DFT results

| Crystal | System | Functional | Remark | Quadrupole coupling C_Q of ¹⁷O [MHz] |
|---|---|---|---|---|
| low-density amorphous InGaZnO₄ (5.24 g/cm³) | O atom (bonded to 2 In and 1 Ga; to 1 In, 1 Ga and 1 Zn without the defect; 3.01 Å from the defect) at an O vacancy holding two H (charge +2; as one H on metal and a hydroxyl; the missing O was bonded to 2 In and 2 Zn; nearest metals Zn at 1.9 Å, Zn at 2.0 Å, In at 2.3 Å, In at 2.7 Å and Ga at 3.5 Å) | HSE06 on r2SCAN geometries | such values missed their lab check; a learned potential made the glass | 4.24 |